Simulation summary

| formula | symmetry | case | method | result |
|---|---|---|---|---|
| delafossite AgInO2 | R-3m | +1.2% uniaxial strain along [1-100] | rMS-RPBEl | elastic strain energy 0.651 meV per atom; uniaxial stress (+ tensile, − compressive) 1.412 GPa |
| YLuO3 | Pnma | +1.5% (001) biaxial strain | DFT-PBEsol | elastic strain energy 5.123 meV per atom; average of the two in-plane principal stresses (tension taken as positive) 4.043 GPa |
| SrGaB2O6 | R-3 | ε_biax = +1% in the (0001) plane, all other strains zero | PET-OMat-S (machine-learned potential) | elastic strain energy 2.081 meV per atom; average of the two in-plane principal stresses (tension taken as positive) 2.780 GPa |
| indium(III) antimonide-I | - | under uniaxial strain of +3.6% in the [110] direction, other dimensions fixed | DFT-PBEsol | elastic strain energy 8.600 meV per atom; uniaxial stress (+ tensile, − compressive) 2.525 GPa |
| ScO2 | C2/m | -1.5% uniaxial strain along [100] | BLYP | elastic strain energy 1.602 meV per atom; uniaxial stress (+ tensile, − compressive) -3.046 GPa |
| LiLa2AuO2Te2 | P-4m2 | +0.75% (001) biaxial strain | r2SCAN+D3(BJ) | elastic strain energy 0.916 meV per atom; average of the two in-plane principal stresses (tension taken as positive) 0.909 GPa |
| MgZnSSe | P-4m2 | +1% biaxial strain in the (001) plane | DFT (r2SCAN) | elastic strain energy 0.948 meV per atom; average of the two in-plane principal stresses (tension taken as positive) 0.658 GPa |
| indium orthoniobate (InNbO4) | Pnc2 | +1.2% (001) biaxial strain | rMS-RPBEl | elastic strain energy 2.669 meV per atom; average of the two in-plane principal stresses (tension taken as positive) 3.213 GPa |